{"formula": "LaCo4Ga", "sg": "P6/mmm", "xc": "r²SCAN", "formation energy from the elements [eV/atom]": -0.13}
{"formula": "SnPbK₂Te₄", "sg": "I4̄2m", "xc": "r2SCAN+rVV10", "shortest Sn–Te bond length [Å]": 2.79, "shortest Pb–Te bond length [Å]": 3.17, "shortest K–Te bond length [Å]": 3.52}